At the r²SCAN+rVV10 level, C9H8Cl2O [P21/c] shows an energy above the convex hull of 204 meV atom⁻¹, a cohesive energy (E_coh) of 4.84 eV per atom and a ρ of 1.53 g/cc. According to r2SCAN meta-GGA, La6Ru3Te [No. 11] has an average QTAIM atomic volume of La of 26.4 Å^3, an average QTAIM atomic volume of Ru of 32.4 Å^3 and an average QTAIM atomic volume of Te of 44.4 Å^3. According to r2SCAN meta-GGA, SrMgCr2O8 [No. 164] has an enthalpy of formation of -2.39 eV per atom. At the r2SCAN meta-GGA level, Sc2Mn3Si [No. 194] shows a Sc 3d projected DOS at the Fermi level (states/eV per Sc atom) of 0.76, a Mn 3d projected DOS at the Fermi level (states/eV per Mn atom) of 0.61 and a Si 3p projected DOS at the Fermi level (states/eV per Si atom) of 0.13. According to r²SCAN+SOC, Cs3NaMg2Pb2 [Pm] has a VB spin splitting of 270 meV, a CB spin splitting of 28 meV and a conduction-band spin-splitting coefficient α of 0.97 eV Å. At the r2SCAN meta-GGA level, Ti4O3N [No. 221] shows an enthalpy of formation of -2.38 eV per atom. According to r²SCAN+U, CaSnVF6 [No. 163] has a separation of the two highest valence bands in the VBM spin channel of 0.00 eV and an energy offset to the valence-band maximum of the other spin channel of 2.38 eV. According to r2SCAN meta-GGA, Rb2SeF6 [No. 164] has an atomic volume of 16.5 Å^3/atom. According to r²SCAN+U, LiSrVF6 [No. 163] has an electron effective mass for density of states calculations of 22 m_0, a conduction band effective density of states Nc at room temperature of 2.5e+21 cm⁻³, a CB1–CB2 separation within the CBM spin channel of 0.00 eV, a spin splitting between the conduction band edges of 1.25 eV, a hole density-of-states effective mass of 25 m_0 and a valence band effective density of states Nv at room temperature of 3.1e+21 cm⁻³. At the HSE06 hybrid DFT level, RbSn [No. 142] shows a calculated band gap Eg of 1.24 eV. According to r2SCAN meta-GGA, Ba2Pd6GeB [No. 166] has a shortest Pd–B bond length of 2.14 Å, a shortest Pd–Ge bond length of 2.59 Å and a shortest Ba–Pd bond length of 3.19 Å. According to r²SCAN+rVV10, DyTmH2Cl4 [No. 187] (remark: 4f levels left out) has an energy above the convex hull of 2 meV atom⁻¹ and a ρ of 5.21 g/cc. According to r²SCAN+rVV10 shifted to the HSE06 gap, Rb2Ag2NpTe4 [No. 12] has a static refractive index n(0) of 2.82, a high-frequency dielectric constant of 7.93, a refractive index n (λ = 589 nm) of 2.58, a birefringence in the long-wavelength limit of 0.452, an optical birefringence at 589 nm of 0.301 and an absorption threshold for vertical transitions at α = 1 μm⁻¹ of 1.09 eV. According to r2SCAN meta-GGA, Na2Sn(C2O4)2 [No. 15] has an energy above the convex hull of 88 meV atom⁻¹, a cohesive energy (E_coh) of 5.36 eV per atom, a ρ of 3.00 g/cc and a ΔHf (incl. SOC) of -1.453 eV per atom. According to r2SCAN meta-GGA, NiPtCuAl [No. 216] has an electron occupation of the 3d subshell per nickel atom of 9.0, an EF-referenced center of mass of the occupied Ni 3d partial DOS of -1.81 eV, an electron occupation of the 5d subshell per platinum atom of 9.1, an EF-referenced center of mass of the occupied Pt 5d partial DOS of -4.26 eV, an electron occupation of the 3d subshell per copper atom of 9.7 and an EF-referenced center of mass of the occupied Cu 3d partial DOS of -2.91 eV. According to r2SCAN meta-GGA, Pd2AgSn8 [No. 12] has an average QTAIM charge of Pd of -0.75 e, an average QTAIM charge of Ag of -0.25 e and an average QTAIM charge of Sn of 0.22 e.